Calculated properties

Au₅In₄Sn [I4/m] / r²SCAN / 5s orbital population per Sn atom (occupied states): 1.7 / occupied Sn 5s band center relative to the Fermi level: -7.00 eV / 5p orbital population per Sn atom (occupied states): 2.5 / occupied Sn 5p band center relative to the Fermi level: -3.47 eV
EuH₄N₁₂P₆ [Fmm2] / r²SCAN / 2p orbital population per N atom (occupied states): 3.8 / centre of gravity of the occupied N 2p states with respect to the top of the valence band: -6.93 eV / 1s orbital population per H atom (occupied states): 0.2 / centre of gravity of the occupied H 1s states with respect to the top of the valence band: -10.12 eV